* Al$_2$SbBi(110) surface (space group I-42d), 17.7 Å film: sX-LDA (remark: doubtful: it includes the strain energy of another functional's geometry) surface energy γ 0.63 J m-2
* AgGe$_2$As$_3$(010) surface (space group Cc), 6.1 Å film: r2SCAN workfunction 4.95 eV
* intermetallic MnPt$_8$ (space group I4/mmm), neutral vacant Pt site (Va$_{Pt}$) (next to 1 Mn and 11 Pt), 27-atom cell: r2SCAN electronic density of states near the Fermi level (within about 0.4 eV) 1.076 states/eV per atom, spin polarization P close to the Fermi level 16.41 %, maximum site-projected spin moment 4.162 μ_B
* hafnium niobium nitride Hf$_3$NbN$_4$ (space group R-3m), (11-20)-oriented surface, 6.3 Å film: PBEsol surface energy γ 2.86 J m-2
* zirconium nitride Zr$_3$N$_2$ (space group Immm), (010)-oriented surface, 9.0 Å film: r2SCAN+SOC surface energy γ 1.64 J m-2
* tungsten arsenide WAs (space group I4$_1$md): MACE-MPA-0 (machine-learned potential) formation energy per atom 0.16 eV atom⁻¹
* CsKSSe (space group P3m1): r2SCAN G$_{VRH}$ 7.98 GPa, modulus of elasticity (Hill average) 20.55 GPa, elastic stiffness coefficient c$_{11}$ 28.91 GPa, elastic stiffness coefficient c$_{12}$ 16.23 GPa, elastic stiffness coefficient c$_{13}$ 9.19 GPa, elastic stiffness coefficient c$_{33}$ 21.80 GPa
* barium lead fluoride Ba$_2$PbF$_6$ (space group Immm), (100)-oriented surface, 8.6 Å film: N12 computed minimum direct band gap 4.842 eV